{"formula": "Cs3In3P2", "sg": "R-3m", "xc": "SevenNet-0 (machine-learned potential)", "remark": "doubtful: it relaxed to a cell whose proportions differ from the given one's by over 8%", "formation energy from the elements [eV atom⁻¹]": -0.17}
{"formula": "C7H5I2NO2", "sg": "P-1", "xc": "LDA", "remark": "doubtful: it includes the strain energy of another functional's geometry", "formation energy from the elements [eV atom⁻¹]": -0.23}
{"formula": "Ti3Ge", "sg": "Pm-3n", "xc": "optB88-vdW", "formation energy from the elements [eV atom⁻¹]": -0.42}
{"formula": "Ni4InSn2Sb", "sg": "I4/mmm", "xc": "r²SCAN+rVV10", "formation energy from the elements [eV atom⁻¹]": 0.14}
{"formula": "C2H6IBi", "sg": "Pbca", "xc": "r²SCAN+D3(BJ)-ATM", "formation energy from the elements [eV atom⁻¹]": -0.19}
{"formula": "Mg2BiI", "sg": "P4/mmm", "xc": "TM", "formation energy from the elements [eV atom⁻¹]": -0.43}
{"formula": "LaCoAl4", "sg": "Cmcm", "xc": "LDA", "remark": "doubtful: it includes the strain energy of another functional's geometry", "formation energy from the elements [eV atom⁻¹]": -0.51}
{"formula": "Ti3MoRu2", "sg": "P4/mmm", "xc": "LDA", "formation energy from the elements [eV atom⁻¹]": -0.53}
{"formula": "TiVS2", "sg": "P-31m", "xc": "r²SCAN-L", "remark": "doubtful: it includes the strain energy of another functional's geometry", "formation energy from the elements [eV atom⁻¹]": -1.23}
{"formula": "C4H12AgN2O6", "sg": "C2/c", "xc": "rVV10", "formation energy from the elements [eV atom⁻¹]": -0.63}
{"formula": "C8H6N2O2Te4", "sg": "P-1", "xc": "rVV10", "formation energy from the elements [eV atom⁻¹]": -0.01}
{"formula": "BaAg2", "sg": "P6/mmm", "xc": "RPA@r²SCAN", "formation energy from the elements [eV atom⁻¹]": -0.25}
{"formula": "Sc4AgMg2In", "sg": "R-3m", "xc": "SOGGA", "formation energy from the elements [eV atom⁻¹]": -0.23}
{"formula": "MgTiPt4Ga2", "sg": "Amm2", "xc": "MACE-MPA-0 (machine-learned potential)", "formation energy from the elements [eV atom⁻¹]": -0.77}
{"formula": "BaAuAgGe2", "sg": "I-4m2", "xc": "r2SCAN", "formation energy from the elements [eV atom⁻¹]": -0.45}
{"formula": "Sb3Al5PAs7", "sg": "Pm", "xc": "LDA", "remark": "doubtful: it includes the strain energy of another functional's geometry", "formation energy from the elements [eV atom⁻¹]": -0.10}
{"formula": "C18H8N4O2", "sg": "C2/m", "xc": "rVV10", "formation energy from the elements [eV atom⁻¹]": -0.11}
{"formula": "Nb2Ru3Sn2", "sg": "R3m", "xc": "HSE06", "formation energy from the elements [eV atom⁻¹]": -0.54}
{"formula": "CaGeTe2", "sg": "P4/mmm", "xc": "HSE06", "formation energy from the elements [eV atom⁻¹]": -0.88}
{"formula": "Y3NbO7", "sg": "Cmcm", "xc": "PBEsol", "formation energy from the elements [eV atom⁻¹]": -3.41}
{"formula": "CsKLaBiSe4", "sg": "P2/m", "xc": "r²SCAN+D3(BJ)", "remark": "doubtful: it includes the strain energy of another functional's geometry", "formation energy from the elements [eV atom⁻¹]": -1.49}
{"formula": "Mo2Re2S7Se", "sg": "P3m1", "xc": "rev-vdW-DF2", "formation energy from the elements [eV atom⁻¹]": -0.68}
{"formula": "Lu4PAsSb2", "sg": "P2/m", "xc": "HSE06", "remark": "doubtful: it includes the strain energy of another functional's geometry", "formation energy from the elements [eV atom⁻¹]": -1.44}
{"formula": "Li2Ga3AlIn2", "sg": "Immm", "xc": "PBEsol", "formation energy from the elements [eV atom⁻¹]": -0.11}
{"formula": "SnMo2S4Te2", "sg": "Cm", "xc": "r²SCAN+rVV10", "formation energy from the elements [eV atom⁻¹]": -0.56}
{"formula": "C6Cl2P2S4", "sg": "P21/c", "xc": "LDA", "remark": "doubtful: it includes the strain energy of another functional's geometry", "formation energy from the elements [eV atom⁻¹]": 0.15}
{"formula": "Sn5STe4", "sg": "R-3m", "xc": "PBEsol", "formation energy from the elements [eV atom⁻¹]": -0.31}
{"formula": "AgNiCuAl", "sg": "Pmmm", "xc": "WC", "remark": "doubtful: it includes the strain energy of another functional's geometry", "formation energy from the elements [eV atom⁻¹]": -0.17}
{"formula": "TaW2Mo3Co7", "sg": "R3m", "xc": "PET-OMat-S (machine-learned potential)", "formation energy from the elements [eV atom⁻¹]": -0.06}
{"formula": "V3O", "sg": "I-42m", "xc": "r2SCAN", "formation energy from the elements [eV atom⁻¹]": -0.69}
{"formula": "PbTaNbO6", "sg": "P-1", "case": "P-1 order with 67% unlike pairs", "xc": "r2SCAN", "formation energy from the elements [eV atom⁻¹]": -2.69}
{"formula": "MgLi2SiS4", "sg": "Aem2", "xc": "PET-OMat-S (machine-learned potential)", "formation energy from the elements [eV atom⁻¹]": -1.02}